Simulation summary

According to r2SCAN+rVV10, SnClF [Pnma] (element: Cl) has an electric field gradient V_zz at the Cl site of 9.64 10²¹ V/m², an asymmetry parameter of the electric field gradient at the chlorine site of 0.02, a ³⁵Cl NQCC of 19.05 MHz and a ³⁵Cl NQR frequency of 9.53 MHz. At the r2SCAN+D4 level, nitryl chloride [#19] (element: Cl) shows an electric field gradient V_zz at the Cl site of 42.50 10²¹ V/m², an asymmetry parameter of the electric field gradient at the chlorine site of 0.15, a ³⁵Cl NQCC of 83.95 MHz and a ³⁵Cl NQR frequency of 42.14 MHz. At the r2SCAN+D4 level, C2NS2Cl3 [P-1] (element: Cl) shows an electric field gradient V_zz at the Cl site of 37.76 10²¹ V/m², an asymmetry parameter of the electric field gradient at the chlorine site of 0.32, a ³⁵Cl NQCC of 74.59 MHz and a ³⁵Cl NQR frequency of 37.91 MHz.